Simulation summary

Task: estimate the r2SCAN result for MoCoAs [Pnma].
Answer: Drude plasma energy ħΩ_p 1.88 eV, RMS Fermi velocity 2.67 ×10⁵ m/s, ρ·λ 38.9 ×10⁻¹⁶ Ω m², lowest free-carrier plasma energy 1.85 eV, largest intraband plasma frequency 1.92 eV and resistivity–mean free path product along the best axis 36.6 ×10⁻¹⁶ Ω m²

Task: estimate the r2SCAN result for Zr3Pd2Zn [P4mm].
Answer: Drude plasma energy ħΩ_p 3.06 eV, RMS Fermi velocity 3.36 ×10⁵ m/s, ρ·λ 19.8 ×10⁻¹⁶ Ω m², lowest free-carrier plasma energy 2.38 eV, largest intraband plasma frequency 3.35 eV and resistivity–mean free path product along the best axis 16.5 ×10⁻¹⁶ Ω m²